First-principles data

1. KPO₃NH₃(010) surface [P2₁/c], terminated by 3 O over PH₃: r2SCAN theoretical energy gap at the surface 4.44 eV
2. Ca₂AlMoO₆(10-1) surface [P2₁/c], terminated by 2 O over O: r2SCAN+U theoretical energy gap at the surface 1.09 eV
3. Li2CuW2O8 [P-1], (2-10) surface, ending in O (out of CuO4) over Li (out of LiO2), 2 O (out of LiO2), W, CuO3 (out of CuO4) and W: r2SCAN theoretical energy gap at the surface 0.83 eV
4. Sr2PtSbO6 [C2/m], (20-1) surface, ending in half a plane of O over half a plane of Sb, half a plane of O and Sr: r2SCAN theoretical energy gap at the surface 0.24 eV
5. As2Te3O11 [P-1], (010) surface, ending in O over Te, half a plane of O and As: r2SCAN+rVV10 theoretical energy gap at the surface 2.97 eV
6. CaMg3(CO3)4 [R32], (01-12) surface, ending in half a plane of O over MgC, half a plane of O and O: r2SCAN theoretical energy gap at the surface 5.10 eV
7. C6H12Cl2GeSe2 [Cmc21], (010) surface, ending in H over GeCSe2: r2SCAN+rVV10 theoretical energy gap at the surface 2.67 eV
8. cubic AlF₃(210) surface, terminated by a half layer of AlF₂ over F: r2SCAN theoretical energy gap at the surface 6.50 eV
9. C₂H₃KS₃(100) surface [P2₁/c], terminated by H over 2 H, C and 2 S: r2SCAN+rVV10 theoretical energy gap at the surface 2.47 eV
10. Mg₂HgZn₂Se₅(1110) surface [I-4m2], terminated by Mg₂HgZn₂Se₅ over Mg₂HgZn₂Se₅: r2SCAN+rVV10 theoretical energy gap at the surface 1.41 eV
11. AgC5O3NH4S [C2], (101) surface, ending in O over H: r2SCAN+rVV10 theoretical energy gap at the surface 1.91 eV
12. Sr4HfO6 [R-3c], (11-20) surface, ending in 2 Sr over 2 O: r2SCAN theoretical energy gap at the surface 3.37 eV
13. Ag₂Te₄O₁₁(001) surface [P-1], terminated by Ag over a half layer of Te and O: r2SCAN theoretical energy gap at the surface 1.65 eV
14. Gd₂Ti₂O₇(110) surface [Cmc2₁], terminated by O over Ti: r2SCAN theoretical energy gap at the surface 3.47 eV
15. CaCrF₅(001) surface [C2/c], terminated by a half layer of CaF over F: r2SCAN+U theoretical energy gap at the surface 2.24 eV
16. Ge₂SeS(010) surface [Pmc2₁], terminated by Ge over S: r2SCAN+rVV10 theoretical energy gap at the surface 1.24 eV
17. Sb₂S₃(20-1) surface [C2/m], terminated by SbS over SbS and S: r2SCAN+rVV10 theoretical energy gap at the surface 1.35 eV
18. NaHoSe₂(0001) surface [R-3m], terminated by a half layer of Na over Se: r2SCAN+rVV10 (remark: 4f levels left out) theoretical energy gap at the surface 2.20 eV
19. Y₂(CN₂)₃(110) surface [C2/m], terminated by CN₂ over Y: r2SCAN theoretical energy gap at the surface 2.78 eV
20. LiSrBO₃(010) surface [P2₁/c], terminated by O over Li: r2SCAN theoretical energy gap at the surface 3.83 eV
21. dreyerite (BiVO₄), (110) facet, terminated by 2 O over BiV: r2SCAN theoretical energy gap at the surface 2.70 eV
22. CaGeSiO₅(011) surface [C2/c], terminated by O over 2 O and CaO: r2SCAN theoretical energy gap at the surface 3.76 eV
23. AgNbO(SeO3)2 [Cmcm], (310) surface, ending in OSe (out of O2Se) over 2 O, half a plane of Ag, Se, 2 O, O (out of O2Se) and Nb2O2: r2SCAN+rVV10 theoretical energy gap at the surface 1.78 eV
24. Tl₂Cu₂Hf₃Se₈(20-1) surface [C2/m], terminated by Tl over Se: r2SCAN+rVV10 theoretical energy gap at the surface 0.79 eV
25. BaSc₄Si₅O₁₇(010) surface [P2₁/m], terminated by a half layer of O over ScO: r2SCAN theoretical energy gap at the surface 3.88 eV
26. SmMg₂H₇(100) surface [P4₁2₁2], terminated by H (out of MgH₂) over MgH (out of MgH₂), 2 H, H, H, Sm₂Mg₂H₂, H, H, 2 H, MgH₂, MgH₂ and 2 H: r2SCAN (remark: 4f levels left out) theoretical energy gap at the surface 2.84 eV
27. ZnCrF₆(01-12) surface [R-3], terminated by F over 2 F: r2SCAN+U theoretical energy gap at the surface 0.83 eV
28. Ba₃CaRu₂O₉(10-10) surface [P6₃/mmc], terminated by 2 Ba (out of Ba₂Ru₂) over 2 O, 2 O, 2 Ru (out of Ba₂Ru₂) and 4 O: r2SCAN theoretical energy gap at the surface 1.20 eV
29. RuSbS(100) surface [P2₁/c], terminated by S over Ru: r2SCAN theoretical energy gap at the surface 0.00 eV
30. YCrTeO6 [P-31c], (0001) surface, ending in half a plane of Y over 3 O: r2SCAN+U theoretical energy gap at the surface 2.39 eV
31. Sr6Co(CN2)2N3 [P21212], (010) surface, ending in half a plane of N over C: r2SCAN theoretical energy gap at the surface 0.34 eV
32. CuTe₂I(001) surface [P2₁/c], terminated by I over 2 Te: r2SCAN+rVV10 theoretical energy gap at the surface 0.88 eV